O vacancy with Mg in place of Hf beside it near the interface of monoclinic HfO2(001) on amorphous SiO2, 0.7 Å into the monoclinic HfO2 from interface 1
functional: DFT (r2SCAN)
remark: one site in one model; shallow levels aren't counted
preferred charge state with E_F at the top of the valence band of monoclinic HfO2: 0.00 e
defect charge state favoured when the Fermi level sits at the conduction-band minimum of m-HfO2: -1 e